Within r2SCAN meta-GGA, monoclinic Sr3Ca3Mn4O14 (#8) is found to have a net magnetic moment μ of 0.00 Bohr magnetons per atom.
Within r2SCAN+U, Fe2TiO5 (P-1) is found to have a formation enthalpy of -2.28 eV/atom. Measurements on Fe2TiO5 (pseudobrookite, Cmcm) find a formation enthalpy of -1753.5 kJ/mol (298 K).
Within r2SCAN+D4, Li4SbS2Br3 (C2/m) is found to have a volume per atom of 20.8 Å^3/atom.
cubic GdMgNi4 (#216) was studied in r2SCAN meta-GGA, where its G-modulus equals 61 GPa and its modulus of elasticity equals 159 GPa.
berlinite AlPO4 (P3121) was studied in DFT (PBE), where its density equals 2.46 g/cm^3, its decomposition energy ΔE_d (compound minus competing phases) equals 9 meV atom⁻¹ and its cohesive energy per atom equals 5.85 eV/atom. In the lab, AlPO4 (P3121) shows a density of 2.56 g/cm³ (berlinite).
tetragonal Tl2FeGaO4 (#82) was studied in r2SCAN+rVV10, where its net magnetic moment μ equals 0.00 Bohr magnetons per atom.
tetragonal Ra(PF6)2 (#115) was studied in r2SCAN meta-GGA, where its optical dielectric constant calculated with r2SCAN equals 1.83.
rhombohedral KCrO2 (potassium chromite) (#166) was studied in r2SCAN meta-GGA, where its spin polarisation of the current along its most favourable direction equals 0.0 %, its maximum altermagnetic splitting ΔE_max equals 0.00 eV and its average altermagnetic (AM) splitting of opposite-spin bands equals 0.000 eV.
Within r2SCAN+U+rVV10, monoclinic Mn2Si2O7 (#8) is found to have a density of 3.83 g/cm^3.
triclinic AlSi2O5(OH) (#1) (spin polarization neglected) was studied in r2SCAN+D4, where its theoretical band gap equals 5.24 eV.
Within HSE06 hybrid DFT, K2PtS (Cmcm) is found to have a theoretical band gap of 0.32 eV.
monoclinic Ba2NiRuO6 (#12) was studied in r2SCAN+U, where its largest atom-resolved magnetic moment equals 1.71 Bohr magnetons, its saturation magnetic polarisation J_s equals 0.00 T and its E(lowest non-FM order) − E(FM) equals -7 meV per magnetic atom.
Within r2SCAN+rVV10, tetragonal Th2SbN2 (#139) is found to have a formation enthalpy of -1.78 eV/atom.
alpha-quartz-type ferric orthophosphate was studied in DFT (PBE), where its formation enthalpy equals -1.83 eV/atom. In experiments on it, the formation enthalpy is -1267 kJ/mol (α, 298 K).
Li2GaBO4 (I-4) was studied in r2SCAN meta-GGA, where its theoretical band gap equals 5.35 eV.
antifluorite Li2S (Fm-3m) was studied in r2SCANh, where its formation enthalpy equals -1.53 eV/atom. Measurements on it find a formation enthalpy of -446 kJ/mol (298 K).
Within r2SCAN meta-GGA, SrTe2 (I4/mcm) is found to have a net magnetic moment μ of 0.00 Bohr magnetons per atom.
cubic YbAs (ytterbium monoarsenide) (#225) was studied in r2SCAN meta-GGA, where its net magnetic moment μ equals 0.00 Bohr magnetons per atom.
Within DFT (PBE), tetragonal CsPb2I5 (#140) is found to have a formation enthalpy of -0.87 eV/atom.
monoclinic Li4Fe6O11 (#12) was studied in r2SCAN meta-GGA, where its density equals 4.58 g/cm^3, its decomposition energy ΔE_d (compound minus competing phases) equals 65 meV atom⁻¹ and its cohesive energy per atom equals 4.94 eV/atom.
Within r2SCAN meta-GGA, rhombohedral AgAsF6 (silver(I) hexafluoroarsenate) (#148) is found to have a volume per atom of 14.0 Å^3/atom.
hexagonal NaMgSb (#194) was studied in HSEsol, where its theoretical minimum direct band gap equals 0.46 eV, its density equals 3.72 g/cm^3 and its decomposition energy ΔE_d (compound minus competing phases) equals 107 meV atom⁻¹.
tetragonal Cs2V4O9 (#122) was studied in r2SCAN+U, where its net magnetic moment μ equals 0.00 Bohr magnetons per atom.
Within r2SCAN+rVV10, Ba3CeTe7 (Imm2) is found to have a formation enthalpy of -1.53 eV/atom.